m-zirconia, point defect Ir_Zr, net spin 4 μB at charge +3 and 3 μB at charge +2 | HSE06 (remark: the spin is unsure; such values missed their lab check) | effective phonon energy at charge +3, +3/+2 configuration coordinate: 33 meV | relaxation energy in charge state +2, from the equilibrium geometry of charge state +3: 1.19 eV | Huang–Rhys factor in charge state +2, starting from the geometry of charge state +3: 28 | effective phonon energy at charge +2, +3/+2 configuration coordinate: 37 meV | FWHM at 0 K of the luminescence from electron capture by a centre of charge +3: 0.55 eV
corundum (alumina), point defect Li_Al, net spin 0 μB at charge 0 and 1 μB at charge -1 | HISS (remark: one vibration describes it poorly; such values missed their lab check) | effective phonon energy at charge 0, 0/-1 configuration coordinate: 119 meV | Huang–Rhys factor in charge state -1, starting from the geometry of charge state 0: 110 | effective phonon energy at charge -1, 0/-1 configuration coordinate: 53 meV | FWHM at 0 K of the luminescence from electron capture by a centre of charge 0: 1.37 eV